DFT-PBEsol predicts that Nb₂Rh₃ (space group #71) has a volumetric mass density of 10.91 g/cm^3, a mean NN distance of 2.708 Å, an a of 2.819 Å, a lattice parameter b of 3.758 Å, a c of 14.20 Å and a mean Nb-site bond distance (CN = 12) of 2.781 Å.
MACE-MPA-0 (machine-learned potential) predicts that Pt2PdNi3 (space group P2/m) has an arithmetic mean of the Voigt and Reuss shear moduli of 81.70 GPa, a polycrystalline Young's modulus (Hill) of 216.8 GPa, a Poisson's ratio (Voigt–Reuss–Hill average) of 0.327, a speed of sound (longitudinal, polycrystalline) of 4.766 km s⁻¹, a transverse wave speed c_T in a polycrystalline solid of 2.419 km s⁻¹ and a Debye temperature (elastic) of 340.4 K.
DFT (LDA) predicts that Ag₅Al₄ (space group #71) ((010)-plane biaxial strain: +1.2%) has a DOS within ~0.2 eV of E_F of 0.363 states/eV per atom.
PBEsol+DMFT predicts that rock-salt NbC (space group #225) ((110)-plane biaxial strain: +1.6%) has a largest long-lived d-shell local moment in the paramagnetic state of 0.088 μB, a max. instantaneous d moment of 1.655 μB and an effective mass enhancement of 1.060.